revPBE run on ZrTi3S4O4 (space group Cm) (remark: doubtful: it includes the strain energy of another functional's geometry) finished: mixing energy relative to ZrTi3O8 and ZrTi3S8 in the Cm structure = 19.41 meV/atom